Formula; Space group; System; Method; Volume [Å³ per atom]
monoclinic Hf₈C₃N₃; C2/m; (001) biaxial strain, ε = +2%; r²SCAN; 14.0